| Crystal | Symmetry | Functional | Result |
|---|---|---|---|
| La2YGe2 | C2/m | r2SCAN | net spin moment 0.00 Bohr magnetons per atom |
| Zr2Te2Se | P-3m1 | r2SCAN+rVV10 | average Zr Bader charge 1.64 e; average Te Bader charge -0.85 e; average Se Bader charge -1.59 e |
| C12H5CrF10O2P | P-1 | r2SCAN+rVV10 | average volume per atom 11.1 A^3/atom |
| DyCu4Au | F-43m | r2SCAN | DOS(E_F) 0.52 per eV per atom |
| KMoF4 | P-1 | r2SCAN+U | electron density-of-states effective mass 3.5 mₑ; effective conduction band density of states (300 K) 1.7e+20 per cm³; separation between the lowest conduction band and the next one of the same spin 0.34 eV; m_h 5.9 mₑ; valence band DOS mass 12 mₑ; effective density of states at the valence band edge at 300 K 1e+21 per cm³ |
| Sc4Pt3Ga | R-3m | r2SCAN | real part of the dielectric function at 633 nm -3.8; dielectric loss factor ε″ at 633 nm wavelength 7.7 |
| VSbO4 | Pnna | r2SCAN | n(O 2p) per atom summed over filled states 4.8; centroid of the occupied O 2p PDOS (E_VBM = 0) -3.53 eV |
| ZrTi2B6 | P6/mmm | r2SCAN | mean ε2 over 800–2500 nm (interband only, no Drude term) 35 |
| MgFe2O(PO4)2 | Pnma | HSE06 | max. abs. magnetic moment per Fe atom (within atomic spheres) 4.04 μB; max. abs. magnetic moment per O atom (within atomic spheres) 0.11 μB |
| Ba3LaY2Cu6O14 | Fmm2 | r2SCAN | E_f -2.16 eV/atom |
| LaMg8Ni4 | I4/mmm | r2SCAN | bandwidth of hyperbolic dispersion 0.00 eV; mean ε2 over 800–2500 nm (interband only, no Drude term) 47 |
| LiBaF3 | Pm-3m | r2SCAN | V_zz at the Li nucleus 0.00 ×10²¹ V/m²; V_zz at the Ba nucleus 0.00 ×10²¹ V/m²; V_zz at the F nucleus -0.67 ×10²¹ V/m²; EFG asymmetry parameter η at the F site 0.00 |
| NiCu4Zn4 | I4/mmm | r2SCAN | bandwidth of hyperbolic dispersion 0.00 eV; mean ε2 over 800–2500 nm (interband only, no Drude term) 21 |
| Nb2Se3 | P2_1/m | r2SCAN | CIE L* 68; a* coordinate in CIELAB color space 1; CIELAB b* (+ yellow, − blue) 0.00; metric chroma C*_ab 1 |
| Ca3LaNi8 | R3m | r2SCAN | E_f -0.16 eV/atom |
| Cs3U3SnS8 | R-3m | r2SCAN+rVV10 | n(Cs 5p) per atom summed over filled states 6.0; Cs 5p-band center vs. E_F (occupied states) -9.77 eV; n(U 6d) per atom summed over filled states 2.2; n(U 5f) per atom summed over filled states 2.9; U 5f-band center vs. E_F (occupied states) -0.94 eV; n(Sn 5s) per atom summed over filled states 1.9 |